{"formula": "ordered K2Sn0.5Ge0.5SeTe", "sg": "Pm", "xc": "r2SCAN", "nearest-neighbor distance averaged over Sn atoms [Å]": 2.578, "nearest-neighbor distance averaged over Ge atoms [Å]": 2.399}